DFT results

| crystal | symmetry | system | theory | remark | result |
|---|---|---|---|---|---|
| IGZO | P2/m, monoclinic | vacant Ga site (Va_Ga), Ga and Zn ordered in rows, charge 0, spin 1/2, about C1 symmetry, nucleus: In with 6 O at 2.15 to 2.22 Å, 3.88 Å from the atom with the most spin | HSE06 | the state is in doubt | NQCC of ¹¹⁵In 191 MHz; asymmetry parameter η 0.32; Voronoi spin population of the atom 0.000 electrons |
| bixbyite In2O3 | Ia-3 | interstitial O next to interstitial O, charge +1, spin 1/2, about C1 symmetry, nucleus: In with 6 O at 2.08 to 2.23 Å, 3.13 Å from the atom with the most spin | HSE06 | - | NQCC of ¹¹⁵In 154 MHz; asymmetry parameter η 0.07; Voronoi spin population of the atom 0.001 electrons; l = 0 projected spin population in the atom's PAW sphere -0.001 electrons; atomic p spin population ρ_p (PAW sphere) -0.001 electrons; d-orbital spin population in the atom's PAW sphere 0.001 electrons |